Calculated properties

* BRe$_3$ (Cmcm, no. 63): rVV10 formation energy from the elements -0.17 eV per atom